Computed values

## rhombohedral sodium thallium vanadium chloride (NaTl3VCl6) [R-3m, No. 166]
r2SCAN+U+rVV10 results
modulus of the chlorine nuclear quadrupole coupling e²Qq/h: 5.31 MHz
highest Cl NQR frequency: 2.70 MHz

## BaPdSi2 [Cmcm]
DFT-r2SCAN results
modulus of the palladium nuclear quadrupole coupling e²Qq/h: 61.8 MHz
highest Pd NQR frequency: 17.1 MHz

## rhombohedral lanthanum magnesium manganese oxide (La2MgMnO6) [R-3, No. 148]
r2SCAN+U results
modulus of the magnesium nuclear quadrupole coupling e²Qq/h: 1.35 MHz
highest Mg NQR frequency: 0.406 MHz
electric field gradient Vzz at Mn: 0.29 ×10²¹ V/m²
quadrupole asymmetry parameter for manganese: 0.06
modulus of the manganese nuclear quadrupole coupling e²Qq/h: 2.32 MHz
highest Mn NQR frequency: 0.697 MHz

## orthorhombic zirconium indium boride (Zr2InB2) [Cmmm, No. 65]
DFT-r2SCAN results
modulus of the indium nuclear quadrupole coupling e²Qq/h: 81.7 MHz
highest In NQR frequency: 13.4 MHz
electric field gradient Vzz at B: 0.63 ×10²¹ V/m²
quadrupole asymmetry parameter for boron: 0.69
modulus of the boron nuclear quadrupole coupling e²Qq/h: 0.619 MHz
highest B NQR frequency: 0.334 MHz

## orthorhombic intermetallic Lu2Co2Al [Immm, No. 71]
DFT-r2SCAN results
modulus of the cobalt nuclear quadrupole coupling e²Qq/h: 19.5 MHz
highest Co NQR frequency: 4.15 MHz
electric field gradient Vzz at Al: 3.10 ×10²¹ V/m²
quadrupole asymmetry parameter for aluminum: 0.78
modulus of the aluminum nuclear quadrupole coupling e²Qq/h: 11.0 MHz
highest Al NQR frequency: 3.01 MHz

## tetragonal CsAl(NH2)4 [P4/n, No. 85]
r2SCAN+rVV10 results
modulus of the aluminum nuclear quadrupole coupling e²Qq/h: 3.15 MHz
highest Al NQR frequency: 0.946 MHz
electric field gradient Vzz at N: -6.97 ×10²¹ V/m²
quadrupole asymmetry parameter for nitrogen: 0.74
modulus of the nitrogen nuclear quadrupole coupling e²Qq/h: 3.45 MHz
highest N NQR frequency: 3.22 MHz

## orthorhombic CsAg2I2Cl [Cmcm, No. 63]
r2SCAN+rVV10 results
modulus of the chlorine nuclear quadrupole coupling e²Qq/h: 7.57 MHz
highest Cl NQR frequency: 3.89 MHz

## tetragonal barium strontium molybdenum oxide (Ba2SrMoO6) [I4/m, No. 87]
DFT-r2SCAN results
modulus of the strontium nuclear quadrupole coupling e²Qq/h: 2.70 MHz
highest Sr NQR frequency: 0.450 MHz
electric field gradient Vzz at Mo: 1.07 ×10²¹ V/m²
quadrupole asymmetry parameter for molybdenum: 0.00
modulus of the molybdenum nuclear quadrupole coupling e²Qq/h: 0.570 MHz
highest Mo NQR frequency: 0.171 MHz

## MgCrSiO5 [C2/c]
r2SCAN+U results
modulus of the chromium nuclear quadrupole coupling e²Qq/h: 19.7 MHz
highest Cr NQR frequency: 10.9 MHz
electric field gradient Vzz at Si: 1.45 ×10²¹ V/m²
quadrupole asymmetry parameter for silicon: 0.34

## Sr2GaSbP [P21/m]
r2SCAN+rVV10 results
modulus of the antimony nuclear quadrupole coupling e²Qq/h: 207 MHz
highest Sb NQR frequency: 55.8 MHz
electric field gradient Vzz at P: 5.89 ×10²¹ V/m²
quadrupole asymmetry parameter for phosphorus: 0.59

## monoclinic CuCoTeO6 [Pc, No. 7]
r2SCAN+U results
modulus of the cobalt nuclear quadrupole coupling e²Qq/h: 20.1 MHz
highest Co NQR frequency: 4.28 MHz
electric field gradient Vzz at Te: -4.41 ×10²¹ V/m²
quadrupole asymmetry parameter for tellurium: 0.08

## monoclinic calcium gallium vanadium oxide (CaGa2VO6) [C2/c, No. 15]
r2SCAN+U results
modulus of the gallium nuclear quadrupole coupling e²Qq/h: 11.4 MHz
highest Ga NQR frequency: 5.84 MHz
electric field gradient Vzz at V: 3.85 ×10²¹ V/m²
quadrupole asymmetry parameter for vanadium: 0.18
modulus of the vanadium nuclear quadrupole coupling e²Qq/h: 4.84 MHz
highest V NQR frequency: 1.03 MHz

## rhombohedral copper vanadium sulfide (CuVS2) [R3m, No. 160]
DFT-r2SCAN results
modulus of the vanadium nuclear quadrupole coupling e²Qq/h: 3.78 MHz
highest V NQR frequency: 0.784 MHz

## tetragonal zirconium titanium gold nitride (ZrTi2AuN) [P4/mmm, No. 123]
DFT-r2SCAN results
modulus of the titanium nuclear quadrupole coupling e²Qq/h: 46.6 MHz
highest Ti NQR frequency: 9.97 MHz
electric field gradient Vzz at N: 0.45 ×10²¹ V/m²
quadrupole asymmetry parameter for nitrogen: 0.00
modulus of the nitrogen nuclear quadrupole coupling e²Qq/h: 0.221 MHz
highest N NQR frequency: 0.166 MHz

## tetragonal intermetallic Ti3Mn2Cu [P4/mmm, No. 123]
DFT-r2SCAN results
modulus of the copper nuclear quadrupole coupling e²Qq/h: 4.92 MHz
highest Cu NQR frequency: 2.46 MHz

## Li2Co(SO4)2 [P21/c]
r2SCAN+U results
modulus of the cobalt nuclear quadrupole coupling e²Qq/h: 88.7 MHz
highest Co NQR frequency: 17.8 MHz
electric field gradient Vzz at S: -0.75 ×10²¹ V/m²
quadrupole asymmetry parameter for sulfur: 0.55
modulus of the sulfur nuclear quadrupole coupling e²Qq/h: 1.26 MHz
highest S NQR frequency: 0.662 MHz

## monoclinic lanthanum aluminum germanide (La8Al2Ge) [C2/m, No. 12]
DFT-r2SCAN results
modulus of the germanium nuclear quadrupole coupling e²Qq/h: 16.6 MHz
highest Ge NQR frequency: 2.75 MHz

## ZrNbTe4 [C2/m]
r2SCAN+rVV10 results
modulus of the niobium nuclear quadrupole coupling e²Qq/h: 49.9 MHz
highest Nb NQR frequency: 8.22 MHz

## tetragonal intermetallic Pt2NiAl [I4/mmm, No. 139]
DFT-r2SCAN results
modulus of the aluminum nuclear quadrupole coupling e²Qq/h: 2.34 MHz
highest Al NQR frequency: 0.633 MHz

## monoclinic C10H8CaCuO11 [C2/c, No. 15]
r2SCAN+rVV10 results
modulus of the copper nuclear quadrupole coupling e²Qq/h: 82.2 MHz
highest Cu NQR frequency: 42.0 MHz

## tetragonal barium lanthanum ruthenium germanide (BaLaRu2Ge2) [P4mm, No. 99]
DFT-r2SCAN results
modulus of the lanthanum nuclear quadrupole coupling e²Qq/h: 20.9 MHz
highest La NQR frequency: 4.49 MHz
electric field gradient Vzz at Ru: 6.01 ×10²¹ V/m²
quadrupole asymmetry parameter for ruthenium: 0.30
modulus of the ruthenium nuclear quadrupole coupling e²Qq/h: 66.9 MHz
highest Ru NQR frequency: 19.7 MHz

## Hf2Zn2Al [Cmmm]
DFT-r2SCAN results
modulus of the zinc nuclear quadrupole coupling e²Qq/h: 11.4 MHz
highest Zn NQR frequency: 3.26 MHz
electric field gradient Vzz at Al: -1.88 ×10²¹ V/m²
quadrupole asymmetry parameter for aluminum: 0.80
modulus of the aluminum nuclear quadrupole coupling e²Qq/h: 6.67 MHz
highest Al NQR frequency: 1.82 MHz

## hexagonal intermetallic SrAl3 [P6_3/mmc, No. 194]
DFT-r2SCAN results
modulus of the aluminum nuclear quadrupole coupling e²Qq/h: 1.25 MHz
highest Al NQR frequency: 0.340 MHz

## V2MnB2 [P4/mbm]
DFT-r2SCAN results
modulus of the manganese nuclear quadrupole coupling e²Qq/h: 23.0 MHz
highest Mn NQR frequency: 6.91 MHz
electric field gradient Vzz at B: -0.06 ×10²¹ V/m²
quadrupole asymmetry parameter for boron: 0.89
modulus of the boron nuclear quadrupole coupling e²Qq/h: 0.054 MHz
highest B NQR frequency: 0.030 MHz